{"formula": "α-cristobalite SiO2 (101) with silanol number αOH = 4.9 nm⁻² (single silanols)", "case": "Al atom (bonded to 3 C, and to O of the surface) of intact adsorbed AlMe3, coverage 0.61 per nm²", "xc": "HSE06 ΔSCF on r²SCAN+rVV10 geometries", "remark": "not checked against measurements", "Al 2p3/2 core-level shift vs. Al bonded to 3 C in gas-phase Al(CH3)3 [eV]": -1.35}